We ran hybrid DFT (HSE06) on an O atom (bonded to 2 Si at 1.61 to 1.65 Å with an angle of 148°; 2.2 Å from the defect's centre; 1.1 Å into the amorphous SiO2 from the Si0.75Ge0.25/SiO2 interface at the channel's upper face) at an O vacancy (charge 0; at the Si0.75Ge0.25/SiO2 interface at the channel's upper face) in a stack of HfO2/SiO2 on (001) Si0.75Ge0.25 coherently strained to silicon (remark: one small model of the interface; the alloy is an ordered stand-in) and found that its IAO atomic charge of oxygen in the electronic ground state is -0.90 e. We ran r2SCAN+rVV10 on Fe lattice-matched in-plane to an Au(100) substrate (film thickness 1 ML) and found that its E_vac − E_F is 4.27 eV, its d_min between first-ML atoms and substrate Au is 2.68 Å, its first-layer Bader charge per atom is 0.44 e, its absolute Hirshfeld spin moment per atom of the top layer is 3.24 μ_B and its d-band center (ε_d) of the topmost layer relative to E_F is -1.49 eV. When the reaction Zr(NMe2)4 → C8H23N4Zr* + H* (by C-H scission; Zr(NMe2)4 = tetrakis(dimethylamido)zirconium) at a full inhibitor layer of acetic acid (bound by AcOH → C2H3O2* + ½ H2; 7.4 per nm²), less one molecule per cell, on bare W(110) (1.48 nm² cell) is calculated with r2SCAN+rVV10 (remark: not checked against measurements; an unconfirmed saddle), the E_TS relative to the separated reactants is 1.44 eV, the energy barrier with respect to the adsorbed state is 2.00 eV and the shift of the transition-state energy by the inhibitor, inhibited less uninhibited surface, each at its best site is 5.22 eV. We ran DFT (r2SCAN) on a N–Ge defect pair (N_O–Ge_In) in c-diindium trioxide (0 charge state, on the 6-fold coordinated In site (In–O = 2.18 Å)) (remark: such values missed their lab check) and found that its mean initial-state O 1s binding energy shift of 2 atoms at 2.2 Å from the defect centre, relative to the pristine crystal is 0.01 eV, its initial-state ΔBE(O 1s) vs. defect-free crystal (single atom at r = 2.3 Å from defect center) is 0.17 eV, its initial-state ΔBE(O 1s) vs. defect-free crystal (single atom at r = 2.4 Å from defect center) is 0.17 eV, its initial-state ΔBE(O 1s) vs. defect-free crystal (single atom at r = 3.0 Å from defect center) is 0.20 eV, its mean initial-state O 1s binding energy shift of 2 atoms at 3.4 Å from the defect centre, relative to the pristine crystal is -0.14 eV and its initial-state ΔBE(O 1s) vs. defect-free crystal (single atom at r = 3.5 Å from defect center) is -0.08 eV. When interstitial H in amorphous In-Zn oxide (In:Zn = 1:1) (charge -1, with H bonded to Zn at 1.64 Å, In at 1.93 Å, Zn at 2.19 Å, and 2.57 Å from the nearest O) is calculated with DFT (r2SCAN) (remark: a learned potential made the glass; this method's wavenumbers just missed their lab check), the maximum harmonic vibrational wavenumber of H is 1569 1/cm and the H Bader charge is -0.44 e. We ran LAK on r2SCAN geometries on an O atom (bonded to 2 In and 1 Ga; 3.95 Å from the defect) at an O vacancy holding one H (charge +1; as H on metal; the missing O was bonded to 4 In; nearest metals In at 2.2 Å, In at 2.3 Å, In at 2.4 Å, In at 2.5 Å and In at 3.7 Å) in In-Ga-O in the amorphous phase (In:Ga at. ratio 1:1) (remark: such values missed their lab check; a learned potential made the glass) and found that its ¹⁷O quadrupole coupling constant (C_Q) is 5.12 MHz. When the Cl + I system (two neutral atoms in free space) (b = 0 trajectory on the lowest electronic state found, as a function of relative translational energy) is calculated with scalar-relativistic CCSD(T) (remark: not checked against measurements), the minimum approach distance at an energy of 1000 eV is 0.593 Å. When the gas-phase reaction GaH2(tBu) → GaH + isobutane is calculated with PBE0-D3(BJ) (remark: not checked against measurements), the 298 K reaction enthalpy is 36.1 kJ/mol and the ΔS of reaction at T = 298 K and p = 1 bar is 115 J/(mol K).